{"formula": "monoclinic BiSr4Br5", "sg": "C2/m", "xc": "DFT (PBEsol)", "enthalpy of formation [eV per atom]": -1.94}
{"formula": "monoclinic CdAg2SiSeTe3", "sg": "Cm", "xc": "DFT (r2SCAN)", "remark": "doubtful", "mh* (harmonic average over directions) [m_e]": 0.244}
{"formula": "monoclinic ordered Ba0.5Sr1.5Cu(110) surface", "sg": "C2/m", "case": "4.2 Å film", "xc": "DFT (PBEsol)", "average DOS within approximately ±0.2 eV of the Fermi level [states/eV per atom]": 0.817}
{"formula": "orthorhombic In2La3(010) surface", "sg": "Immm", "case": "3.7 Å film", "xc": "mBEEF", "workfunction [eV]": 3.89}
{"formula": "V2WMo2", "sg": "R-3m", "case": "(0001) surface, 17.7 Å film", "xc": "MS-B86bl", "remark": "doubtful: it includes the strain energy of another functional's geometry", "surface formation energy [J/m2]": 3.30}
{"formula": "tetragonal CoRuSrAs2", "sg": "I-4m2", "case": "neutral strontium-site vacancy (V_{Sr}), 25-atom cell, from the pure elements", "xc": "DFT (r2SCAN)", "E_f [eV]": 2.56}
{"formula": "Mg3Al2Si3O12", "sg": "Ia-3d", "case": "neutral Al-on-Si antisite, 80-atom cell", "lab value": "undoped Mg3Al2Si3O12 (pyrope, Ia-3d): band gap 8.7 eV (300 K, normal-incidence specular reflectance)", "xc": "PBEsol+D3(BJ)", "calculated max. energy gap near EF [eV]": 5.126, "calculated E_gap (HOMO-LUMO) [eV]": 0.000}
{"formula": "Hf2CrB6", "sg": "P6/mmm", "xc": "SevenNet-0 (machine-learned potential)", "lowest zone-centre optic mode frequency (negative when imaginary) [cm⁻¹]": 114.5}